First-principles data

| formula | space group | system | method | remark | result |
|---|---|---|---|---|---|
| w-boron nitride | P6₃mc | Zn-for-B substitution, 1 in 18 | HSE06 | doubtful | net spin magnetic moment per cell 0.994 μB |
| AlSb | P3m1 | neutral Sb vacancy, under +1% of biaxial strain in the (0001) plane, 36-atom cell | PBE+D3 | doubtful | net spin magnetic moment per cell 0.232 μB; maximum site-projected spin moment 0.052 μB |
| rutile tin dioxide | P4₂/mnm | N-for-O substitution, under +3% of biaxial strain in the (001) plane, 25% N | LDA (VWN) | - | net spin magnetic moment per cell 1 μB; maximum site-projected spin moment 0.627 μB |
| BO₃PSr₃ | P6₃/mmc | S-for-P substitution, 12.5% S | RPBE | doubtful | net spin magnetic moment per cell 0.004 μB; maximum site-projected spin moment 0.000 μB |
| MoS₂Te₂W | P-6m2 | As-for-S substitution, 1 in 8 | HSE06 | doubtful | net spin magnetic moment per cell 0.500 μB; maximum site-projected spin moment 0.072 μB |
| Cd2SSe | P3m1 | As substituting for S (site 2 of 2), 25% As | PBEsol | doubtful | net spin magnetic moment per cell 0.172 μB; maximum site-projected spin moment 0.058 μB |
| AlGa₄InN₆ | Cm | neutral Ga vacancy (site 4 of 4), 36-atom cell | revPBE+D3(BJ) | - | net spin magnetic moment per cell 2.959 μB; maximum site-projected spin moment 0.759 μB |
| rhombohedral LaAlO3 | R-3c | Cd substituting for Al, 1 in 8 | PBE | - | net spin magnetic moment per cell 1 μB; maximum site-projected spin moment 0.117 μB |
| 2H-molybdenum diselenide | P6₃/mmc | Sb-for-Mo substitution, 1 in 8 | PBE | - | net spin magnetic moment per cell 0.976 μB; maximum site-projected spin moment 0.232 μB |
| Al₅InN₆ | R3 | neutral N vacancy (site 4 of 4), 24-atom cell | LDA | doubtful | net spin magnetic moment per cell 0.000 μB; maximum site-projected spin moment 0.000 μB |
| AlGaInO₆Sc | R3 | Hg-for-Al substitution, 1 in 4 | vdW-DF-C09 | doubtful: a missing or small moment may come from starting with too little spin, or none | net spin magnetic moment per cell 0.000 μB; maximum site-projected spin moment 0.000 μB |
| C | - | P substituting for C in a sheet, 12.5% P | revTPSS | - | net spin magnetic moment per cell 1 μB; maximum site-projected spin moment 0.180 μB |
| As₂Cl₂CrZn₃ | Cmm2 | neutral antisite As on the Zn sublattice (site 1 of 2), 32-atom cell | HSE06 | - | net spin magnetic moment per cell 13 μB; maximum site-projected spin moment 3.301 μB |
| Li2VAlO4 | Pmmn | neutral Li vacancy, 32-atom cell | PBEsol | - | net spin magnetic moment per cell 7 μB; maximum site-projected spin moment 1.242 μB |
| Tl4CdOCl4 | I4/mmm | neutral Tl vacancy, 30-atom cell | rev-vdW-DF2 | - | net spin magnetic moment per cell 0.997 μB; maximum site-projected spin moment 0.203 μB |
| alpha-quartz silica | P3₁21 | Al-for-Si substitution, 1 in 9 | PBE+D4 | - | net spin magnetic moment per cell 1 μB; maximum site-projected spin moment 0.226 μB |
| ordered Ge₀.₂₅Sn₀.₇₅O₂ | Immm | P-for-O substitution (site 3 of 3), 1 in 16 | PBE | - | net spin magnetic moment per cell 0.926 μB; maximum site-projected spin moment 0.348 μB |
| cristobalite-like boron phosphate | - | Si-for-B substitution, 1 in 5 | r2SCAN | - | net spin magnetic moment per cell 1 μB; maximum site-projected spin moment 0.260 μB |
| TiO2 | P6222 | Br substituting for O, 5.56% Br | r2SCAN | - | net spin magnetic moment per cell 1 μB; maximum site-projected spin moment 0.331 μB |
| BiLi₃S₃ | R3c | Pb-for-Bi substitution, 25% Pb | LDA | - | net spin magnetic moment per cell 0.926 μB; maximum site-projected spin moment 0.174 μB |
| CdZn3S3Te | P3m1 | As substituting for Te, 1 in 4 | r2SCAN | doubtful: the moment doesn't fit the electron count, so bands are partly filled on this k-mesh | net spin magnetic moment per cell 0.561 μB; maximum site-projected spin moment 0.114 μB |
| willemite-II silicon nitride | I-43d | C-for-N substitution, 6.25% C | r2SCAN | - | net spin magnetic moment per cell 1 μB; maximum site-projected spin moment 0.385 μB |
| Ge₆SiSn₅ | P3m1 | As-for-Ge substitution (site 5 of 6), 5.56% As | PBEsol+D3(BJ) | doubtful | net spin magnetic moment per cell 0.001 μB; maximum site-projected spin moment 0.000 μB |
| ordered Ga₀.₁₂₅Al₀.₈₇₅As | P-4m2 | Si-for-Al substitution (site 3 of 3), 1 in 14 | r2SCAN0 | doubtful | net spin magnetic moment per cell 0.000 μB; maximum site-projected spin moment 0.000 μB |